compound & space group & case & functional & specific surface energy [J/m²] \\
\hline
trigonal AlGaAsSb & P3m1, No. 156 & (11-20)-oriented surface, 6.2 Å thick & PET-OMat-S (machine-learned potential) & 0.49 \\